r2SCAN meta-GGA gives the (0001) hexagonal Mg₄Zn₃ surface [P6₃/m] (9.2 Å thin film) a calculated band gap of 0.0 eV. HSE06 hybrid DFT gives the (101̄0) hexagonal PdAg₃ surface [P6₃/mmc] (9.8 Å thin film) a calculated band gap of 0.0 eV. HSE12s+SOC predicts that the (100) orthorhombic MgNiIn surface [Pnma] (17.0 Å thin film) has a calculated band gap of 0.0 eV. AM05 predicts that tetragonal KHI₂ [I4/mcm] has a calculated band gap of 3.8 eV.